First-principles data

* CH2 adsorbed on Al/Cu-terminated η2-CuAl(001) (axes b < c < a): rev-vdW-DF2 (remark: this method missed its lab check) formation energy ΔE_f with respect to gaseous CH4 and H2 0.68 eV
* Si, defect pair of a substitutional carbon impurity and a chlorine interstitial defect, net spin 1 μB at charge 0 and 0 μB at charge -1, in a metastable form at charge 0: DD-r²SCAN (remark: it has rearranged away from the named sites; from an extrapolated curve; such barriers missed their lab check, and real ones can be far lower) height of the crossing point above the initial-state minimum in the configuration coordinate diagram, hole capture at q = -1 1.70 eV
* aqueous-phase Si–O bond scission by H3PO4 + H3O⁺ in the SiO2 model cluster Si(OH)3-OSiH3, 3 further explicit waters, etchant at 1 mol/L, its parts already together, associative path: PBE0-D3(BJ)/SMD//B3LYP-D4 (remark: this method missed its lab check; the change with temperature is unreliable; a lower path may exist) log₁₀(k_TST/s⁻¹) per bond (80 °C, [preassociated etchant] = 1 M) -0.1, log₁₀(k_TST/s⁻¹) per bond (160 °C, [preassociated etchant] = 1 M) 0.2
* C in Fd-3m, S on C's site next to S on C's site, charge +1, spin 1/2, about C2h symmetry, nucleus: S with 3 C at 1.67 to 1.73 Å and 1 S at 1.70 Å, part of the defect and with the most spin, mean of 2 alike: PBEsol on HSE06 geometries ³³S NQCC 10.5 MHz, N↑ − N↓ in the atom's Voronoi cell 0.198 electrons
* MgO, defect pair of nitrogen at the oxygen position and sodium at the magnesium position, charge 0, spin 1, about C2v symmetry, nucleus: Mg with 5 O at 2.02 to 2.12 Å and 1 N at 2.22 Å, 2.22 Å from the atom with the most spin, mean of 4 alike: HSE ²⁵Mg quadrupolar coupling constant C_Q 2.00 MHz, quadrupolar asymmetry parameter η_Q 0.85, N↑ − N↓ in the atom's Voronoi cell 0.006 electrons, l = 0 projected spin population in the atom's PAW sphere -0.001 electrons, N_d↑ − N_d↓ in the atom's PAW sphere 0.001 electrons
* supported Ta_6 cluster on bare TaC(100), lowest form found, unreacted with the surface: r²SCAN+rVV10 (remark: this method missed its lab check; the intact adatom is only metastable; a larger cell may hold a lower, longer shape; the program warned about an electronic state) energy gain per atom on clustering of isolated adatoms (positive if clustering is favourable) 1.86 eV, energy required to detach a single atom from the cluster onto the bare surface as an isolated adatom 2.77 eV
* missing oxygen atom in amorphous In-Si-Zn oxide with In, Si and Zn in the atomic ratio 3:1:2, Fermi level at the conduction band minimum, against ½O2: r²SCAN (remark: a learned potential made the glass; not checked against measurements) site-to-site standard deviation of the formation energy in charge state +2 0.61 eV
* α-cristobalite SiO2(101) with 4.9 Cl per nm², etch step (*O)3SiCl + HF(g) + HF(g) → (*O)2SiClF + *OH + HF(g) (HF breaking the Si-O back bond, with a second HF as the proton's relay), 1.63 nm² cell: r²SCAN+rVV10 (remark: not checked against measurements; a better way to the gas may need less) E_des of the gaseous product 0.21 eV
* rutile GeO2 in P42/mnm, As on Ge's site next to a vacancy of O, charge 0, spin 1/2, about Cs symmetry, nucleus: O with 3 Ge at 1.85 to 1.94 Å, 1.94 Å from the atom with the most spin: HSE (remark: this charge is never the stable one) p-projected spin magnetization within the atom's PAW sphere 0.050 electrons
* reaction chd* → cyclo[CH2CHCHCHCHCH]* + H* on Ru(0001) precovered with 1.9 (MeCp) per nm², 1.59 nm² cell, chd: 1,3-cyclohexadiene: optB88-vdW//rev-vdW-DF2 (remark: the same calculation in rev-vdW-DF2 missed its lab check on clean surfaces' barriers; any barrier to entering the layer is left out) apparent activation energy relative to the gas-phase reactant -1.68 eV
* a free-standing (-111) film of 6 cation layers cut from monoclinic (P21/c) HfO2, with 2 H2O taken up on each face, doped with 2 Y for Hf and 1 O vacancy per 44 Å² cell, dopants in the second cation layer: LDA on r²SCAN+rVV10 geometries (remark: not checked against measurements) doping reaction energy (reactant: bixbyite Y2O3, by-product: monoclinic HfO2) 0.498 eV per Y
* zircon-type HfSiO4, manganese interstitial defect: DD-RSH-CAM (remark: a lower state may be missing; less sure for a partly filled d or f shell; this method missed its lab check) ε(1+/0) − E_v 6.97 eV, E_c − ε(1+/0) 1.92 eV, ε(0/1-) − E_v 8.11 eV, E_c − ε(0/1-) 0.79 eV, ε(1-/3-) − E_v 8.35 eV, E_c − ε(1-/3-) 0.54 eV